crystal, space group, case, functional, remark, result
La3PdCu3, No. 5, -, DFT (PBEsol), -, density of states within about 0.4 eV of the Fermi level 0.847 states/eV per atom
Heusler NbRu2Al, -, "ruthenium-site iridium (Ir_Ru), substitution level 1/16", DFT (r2SCAN), -, density of states within about 0.4 eV of the Fermi level 0.316 states/eV per atom
LaPd9In2, No. 123, -, SG4, -, density of states within about 0.4 eV of the Fermi level 0.703 states/eV per atom
A15 niobium-tin, -, "niobium-site molybdenum (Mo_Nb), substitution level 1/24", r2SCAN+D3(BJ)-ATM+SOC, -, density of states within about 0.4 eV of the Fermi level 1.060 states/eV per atom
Hf2NbVN4, Cm, "neutral V vacancy, 32-atom cell", hybrid DFT (HSE06), -, density of states within about 0.4 eV of the Fermi level 0.170 states/eV per atom
Hf2Ni3CuAl2, No. 156, -, optB88-vdW, -, density of states within about 0.4 eV of the Fermi level 0.538 states/eV per atom
NiI3, No. 150, -, DFT (r2SCAN), -, density of states within about 0.4 eV of the Fermi level 0.781 states/eV per atom; spin polarisation near the Fermi level 13.15 %; largest spin moment on one atom 1.209 μB
Zr5Fe2Pd, No. 140, "iron-site molybdenum (Mo_Fe), substitution level 1/8", DFT (r2SCAN), -, density of states within about 0.4 eV of the Fermi level 0.883 states/eV per atom
Ti2NbB4, No. 71, -, optB88-vdW, -, density of states within about 0.4 eV of the Fermi level 0.330 states/eV per atom
Ti2AlC, No. 166, -, DFT (PBEsol), -, density of states within about 0.4 eV of the Fermi level 0.441 states/eV per atom
PtPdAl, No. 62, "neutral aluminum vacancy (V_Al), 24-atom host supercell", DFT (PBEsol), -, density of states within about 0.4 eV of the Fermi level 0.387 states/eV per atom
BaSrCaRuO6, No. 216, -, OFR2, not the ground state, density of states within about 0.4 eV of the Fermi level 0.356 states/eV per atom; spin polarisation near the Fermi level 77.35 %; largest spin moment on one atom 1.273 μB